Calculations on MnBi2Te4 [R-3m] (-1.5% uniaxial strain along [11-20]) with LDA yield a net moment of 0.71 μB/atom.

With GGA-PBE, we obtain for Cu1 Mg2 O3 [Immm, no. 71] a net moment of 0.16 μB/atom.

With PBE+U, we obtain for FeZn3Si2O8 [P21/c] a net moment of 0.29 μB/atom.

Calculations on rock-salt CrN with revTPSS (remark: not the ground state) yield a net moment of 1.34 μB/atom.

Calculations on Ni1 O8 Rb1 Sn3 [Cm, no. 8] with r²SCAN yield a net moment of 0.08 μB/atom.

Calculations on Co1 Fe2 Ir3 Pt2 [Pmm2, no. 25] with GGA-PBEsol yield a net moment of 0.92 μB/atom.

Calculations on Bi2 Fe1 O6 Sc1 [R3, no. 146] with r²SCAN yield a net moment of 0.50 μB/atom.

With MS2, we obtain for normal spinel CoGa₂O₄ a net moment of 0.00 μB/atom.